Simulation summary

## InPd4BiSb2 in Cm, monoclinic, ordered, space group Cm
PET-OMat-S (machine-learned potential) results
transverse elastic wave velocity in the polycrystal: 1.534 km s⁻¹
Debye temperature Θ_D from the average sound velocity: 185.7 K

## Hf4TeSe3 in Cc, Cc order with 50% unlike pairs
PET-MAD-S 1.6 (machine-learned potential) results
transverse elastic wave velocity in the polycrystal: 2.269 km s⁻¹
Debye temperature Θ_D from the average sound velocity: 275.9 K

## MgZn5S6 in C222, on the lattice of MgCd5S6
DFT-PBEsol results
transverse elastic wave velocity in the polycrystal: 2.852 km s⁻¹
Debye temperature Θ_D from the average sound velocity: 320.8 K

## Al3PAs2 in I-4m2, tetragonal
DFT (LDA) results
transverse elastic wave velocity in the polycrystal: 3.654 km s⁻¹
Debye temperature Θ_D from the average sound velocity: 434.8 K

## Li2YScTe4 in P-1, triclinic
SevenNet-l3i5 (machine-learned potential) results
transverse elastic wave velocity in the polycrystal: 2.015 km s⁻¹
Debye temperature Θ_D from the average sound velocity: 222.4 K

## Sr3Au2Sn3Pb in P-1, triclinic, P1 ordering, 0% unlike pairs
PET-OMAD-S (machine-learned potential) results
transverse elastic wave velocity in the polycrystal: 1.650 km s⁻¹
Debye temperature Θ_D from the average sound velocity: 180.2 K

## Ag2CuAsSe4 in Aem2
PET-MAD-S 1.6 (machine-learned potential) results
transverse elastic wave velocity in the polycrystal: 1.349 km s⁻¹
Debye temperature Θ_D from the average sound velocity: 156.8 K

## MgFe2Pd9 in I4/mmm, tetragonal, I4/mmm ordering, 67% unlike pairs
MACE-MPA-0 (machine-learned potential) results
transverse elastic wave velocity in the polycrystal: 2.529 km s⁻¹
Debye temperature Θ_D from the average sound velocity: 340.5 K

## Y2CoPt in P4/mmm, tetragonal, at the lattice parameters of Y2CoNi
hybrid DFT (HSE06) results
transverse elastic wave velocity in the polycrystal: 2.399 km s⁻¹
Debye temperature Θ_D from the average sound velocity: 291.8 K

## Co5PbGe in P4/mmm, tetragonal
DFT-PBEsol results
transverse elastic wave velocity in the polycrystal: 1.815 km s⁻¹
Debye temperature Θ_D from the average sound velocity: 260.3 K

## Ca3In2As4 in C2/m, monoclinic
DFT (r2SCAN) results
transverse elastic wave velocity in the polycrystal: 2.026 km s⁻¹
Debye temperature Θ_D from the average sound velocity: 228.9 K

## Hg4SSeTe2 in P1, triclinic
Stillinger-Weber (force field) results
transverse elastic wave velocity in the polycrystal: 1.433 km s⁻¹
Debye temperature Θ_D from the average sound velocity: 154.5 K